Calculated properties

InGaZnO4 (amorphous, low density, 4.75 g/cm³), O atom (bonded to 2 In, 1 Ga and 1 Zn at 2.03 to 2.21 Å), pristine structure from quench run 1 by HSE06 on r2SCAN geometries (remark: such values missed their lab check; a learned potential made the glass) → quadrupole coupling C_Q of ¹⁷O -1.71 MHz